Formula	System	Theory	Remark	²H C_Q [MHz]	Quadrupolar asymmetry
amorphous oxide with a metal composition of In:Ga:Zn = 1:1:2	H atom (neighbours Zn at 1.70 Å (which has 3 O), In at 1.85 Å (5 O); nearest O at 2.60 and 2.61 Å; H at 2.23 Å) at an O vacancy holding two H (charge 0; as two H on metals; the missing O was bonded to 2 In and 2 Zn; nearest metals Zn at 2.1 Å, Zn at 2.2 Å, In at 2.2 Å, In at 2.5 Å and Zn at 3.5 Å)	LAK on r2SCAN geometries	such values missed their lab check, which had only other elements; a learned potential made the glass	0.070	0.18
amorphous InGaZnO<sub>4</sub> quenched at 270 K/ps	H atom (neighbours Zn at 1.67 Å (which has 4 O), Ga at 1.79 Å (4 O); nearest O at 2.38 and 2.45 Å) at an O vacancy holding two H (charge 0; as two H on metals; the missing O was bonded to 2 In and 2 Zn; nearest metals Zn at 1.8 Å, Zn at 2.0 Å, In at 2.2 Å, Ga at 3.4 Å and Ga at 3.5 Å)	HSE06 on r2SCAN geometries	such values missed their lab check, which had only other elements; a learned potential made the glass; includes a lasting rearrangement of the glass	0.074	0.11
amorphous oxide with a metal composition of In:Ga:Zn = 3:1:1	H atom (neighbours Zn at 1.69 Å (which has 3 O), In at 1.93 Å (5 O); nearest O at 2.77 and 2.81 Å) at an O vacancy holding two H (charge 0; as two H on metals; the missing O was bonded to 2 In and 2 Zn; nearest metals Zn at 1.9 Å, In at 2.2 Å, Zn at 2.5 Å, In at 2.5 Å and Zn at 3.0 Å)	r2SCAN	such values missed their lab check, which had only other elements; a learned potential made the glass	0.062	0.22
amorphous oxide with a metal composition of In:Ga:Zn = 3:1:2	H atom (neighbours In at 1.77 Å (which has 4 O); nearest O at 2.59 and 2.68 Å) at an O vacancy holding one H (charge -1; as H on metal; the missing O was bonded to 2 In and 1 Ga; nearest metals In at 2.0 Å, In at 2.3 Å, Ga at 2.4 Å, Ga at 3.0 Å and Zn at 3.5 Å)	r2SCAN	such values missed their lab check, which had only other elements; a learned potential made the glass; metals trap two of the electrons, and in HSE06 such forms are almost never as stable as charge +1	0.057	0.20
amorphous Ga-Zn oxide (Ga:Zn = 1:2)	H atom (neighbours Ga at 1.65 Å (which has 3 O), Zn at 1.85 Å (4 O); nearest O at 2.84 and 2.85 Å) at an O vacancy holding one H (charge +1; as H on metal; the missing O was bonded to 2 Ga and 1 Zn; nearest metals Ga at 1.8 Å, Zn at 1.9 Å, Zn at 2.5 Å, Ga at 3.2 Å and Zn at 3.6 Å)	HSE06 on r2SCAN geometries	such values missed their lab check, which had only other elements; a learned potential made the glass; includes a lasting rearrangement of the glass	0.058	0.40
amorphous In-Ga-Zn oxide (In:Ga:Zn = 1:3:6)	H atom (neighbours Ga at 1.62 Å (which has 3 O), Zn at 1.84 Å (3 O); nearest O at 2.66 and 2.80 Å) at an O vacancy holding two H (charge 0; as two H on metals; the missing O was bonded to 1 Ga and 3 Zn; nearest metals Ga at 1.9 Å, Zn at 2.0 Å, Zn at 2.0 Å, Zn at 2.3 Å and Ga at 3.4 Å)	LAK on r2SCAN geometries	such values missed their lab check, which had only other elements; a learned potential made the glass	0.076	0.22
amorphous oxide with a metal composition of In:Ga:Zn = 1:3:2	H atom (of a hydroxyl; nearest O at 0.981 and 2.07 Å; its O has Ga at 1.88 Å (which has 4 O), Zn at 1.97 Å (4 O), Zn at 2.39 Å (5 O)) at interstitial H (charge +1; as a hydroxyl; nearest metals Ga at 2.3 Å, Zn at 2.4 Å, Zn at 2.7 Å, Zn at 2.7 Å and Ga at 3.2 Å)	LAK on r2SCAN geometries	such values missed their lab check, which had only other elements; a learned potential made the glass	0.247	0.08